{"compound": "AuGeAs2", "space_group": "C2/m", "system": "at 20 gigapascals", "method": "AM05", "remark": "doubtful", "mean magnitude of the group velocity on the Fermi surface [10⁵ m/s]": 10.28}
{"compound": "YMoO3 (yttrium molybdenum oxide)", "space_group": "Pnma", "system": "uniaxially strained by +2.4% along [001]", "method": "GGA-PBEsol", "remark": "not the ground state", "computed E_gap [eV]": 0.0}